MoRe3O12 in P4/mmm, N_{O} (site 4 of 4), 1 in 24 by r2SCAN => substitutional energy 3.44 eV